According to DFT-LDA, V2IrC [R3m] (+1% uniaxial strain along [11-20]) has a mean density of states in a window of roughly ±0.2 eV centred on E_F of 0.630 states/eV per atom and an average electron speed at the Fermi level of 2.958 10⁵ m/s. According to PBEsol+SOC, Ba1 Ni2 P2 [I4/mmm, no. 139] ((001) in-plane biaxial strain of +1.2%) has a mean density of states in a window of roughly ±0.2 eV centred on E_F of 0.718 states/eV per atom. At the HSE06 hybrid DFT level, Nb1 Ni2 Ti1 Zn2 [P-3m1, no. 164] (at a pressure of 5 GPa) shows a mean density of states in a window of roughly ±0.2 eV centred on E_F of 0.348 states/eV per atom. According to LAK, C1 Ge3 Pb4 [P-4m2, no. 115] has a mean density of states in a window of roughly ±0.2 eV centred on E_F of 0.225 states/eV per atom. At the DFT (PBEsol) level, Co2NiGe2 [R3m] (at 4 GPa) shows a mean density of states in a window of roughly ±0.2 eV centred on E_F of 0.490 states/eV per atom. At the r2SCAN meta-GGA level, ErCoZn [Imma] (remark: doubtful: it relaxed to a cell whose proportions differ from the given one's by over 8%) shows a mean density of states in a window of roughly ±0.2 eV centred on E_F of 1.263 states/eV per atom, an electron spin polarization in an energy window around E_F of -56.77 % and a maximum site-projected spin moment of 2.788 μ_B. At the r2SCAN meta-GGA level, PbGe8C [R3m] (remark: doubtful) shows a mean density of states in a window of roughly ±0.2 eV centred on E_F of 0.078 states/eV per atom. According to r2SCAN meta-GGA, Mo2 Nb1 Ta1 [Fm-3m, no. 225] (remark: doubtful) has a mean density of states in a window of roughly ±0.2 eV centred on E_F of 0.617 states/eV per atom. According to DFT-LDA, Al1 Mo1 Rh2 [P4/mmm, no. 123] (remark: doubtful: the average over energy may be far from the value at the Fermi level itself, and can even change the other way) has a mean density of states in a window of roughly ±0.2 eV centred on E_F of 0.400 states/eV per atom and an average electron speed at the Fermi level of 5.044 10⁵ m/s. At the DFT-LDA level, Bi1 Ga5 P4 [R3m, no. 160] shows a mean density of states in a window of roughly ±0.2 eV centred on E_F of 0.116 states/eV per atom. According to rev-vdW-DF2, 2H-niobium disulfide [P6₃/mmc, no. 194] has a mean density of states in a window of roughly ±0.2 eV centred on E_F of 0.910 states/eV per atom. In experiments on FeGe2 (I4/mcm), the ordered moment is 1 μB (for Fe, 4.2 K, approximate). According to rMGGAC, CuAl2-type iron digermanide has a mean density of states in a window of roughly ±0.2 eV centred on E_F of 0.351 states/eV per atom, an electron spin polarization in an energy window around E_F of -0.36 % and a maximum site-projected spin moment of 2.176 μ_B. According to DFT (PBEsol), Ba1 Ca1 Fe1 [P2₁/m, no. 11] has a mean density of states in a window of roughly ±0.2 eV centred on E_F of 1.160 states/eV per atom, an electron spin polarization in an energy window around E_F of -40.99 % and a maximum site-projected spin moment of 2.110 μ_B. At the r2SCAN+SOC level, Bi1 P1 Sc2 [P6₃/mmc, no. 194] shows a mean density of states in a window of roughly ±0.2 eV centred on E_F of 0.459 states/eV per atom. At the TASK level, Pb4GeSn3 [Amm2] (-0.8% biaxial strain in the (010) plane) shows a mean density of states in a window of roughly ±0.2 eV centred on E_F of 0.128 states/eV per atom. At the DFT-LDA level, Rh1 V7 [Im-3m, no. 229] shows a mean density of states in a window of roughly ±0.2 eV centred on E_F of 1.118 states/eV per atom. At the r2SCAN+SOC level, Mo2 Zr3 [R-3m, no. 166] (keeping the Ti₃Mo₂ lattice) shows a mean density of states in a window of roughly ±0.2 eV centred on E_F of 0.992 states/eV per atom. According to DFT (PBEsol), SnGe4 [Imma] (+2.4% biaxial strain in the (100) plane) has a mean density of states in a window of roughly ±0.2 eV centred on E_F of 0.094 states/eV per atom, an E(ε) − E(0) of 10.38 meV per atom and a mean biaxial stress (tension positive) of 2.549 GPa. At the HSE06 hybrid DFT level, Cu2 In1 Pd2 Sn1 [I4mm, no. 107] ((110) in-plane biaxial strain of -0.8%) shows a mean density of states in a window of roughly ±0.2 eV centred on E_F of 0.293 states/eV per atom, an E(ε) − E(0) of 1.511 meV per atom and a mean biaxial stress (tension positive) of -1.776 GPa. According to r2SCAN meta-GGA, Ir1 Ti1 [Cmmm, no. 65] ((001) in-plane biaxial strain of +1.5%) has a mean density of states in a window of roughly ±0.2 eV centred on E_F of 0.653 states/eV per atom, an average electron speed at the Fermi level of 3.606 10⁵ m/s, an E(ε) − E(0) of 9.988 meV per atom and a mean biaxial stress (tension positive) of 6.933 GPa. According to WC, Zr2Nb [I4/mmm] (on the lattice of Ta2Nb) has a mean density of states in a window of roughly ±0.2 eV centred on E_F of 1.469 states/eV per atom and an average electron speed at the Fermi level of 4.139 10⁵ m/s. According to HSE06 hybrid DFT, Au4 Si1 [I-42m, no. 121] has a mean density of states in a window of roughly ±0.2 eV centred on E_F of 0.085 states/eV per atom. At the AM05 level, YZrPd2 [Amm2] shows a mean density of states in a window of roughly ±0.2 eV centred on E_F of 0.713 states/eV per atom and an average electron speed at the Fermi level of 3.456 10⁵ m/s. According to r2SCAN meta-GGA, Hf1 Ru1 Y4 [P4/mmm, no. 123] has a mean density of states in a window of roughly ±0.2 eV centred on E_F of 1.025 states/eV per atom, a direction-averaged Drude plasma frequency of 2.878 eV, an ω_p (basal plane) of 2.937 eV, a Drude plasma frequency for light polarized along c of 2.755 eV, a product of resistivity and electron mean free path, averaged over directions of 18.77 10⁻¹⁶ Ω m² and a product of resistivity and electron mean free path in the ab plane of 17.79 10⁻¹⁶ Ω m².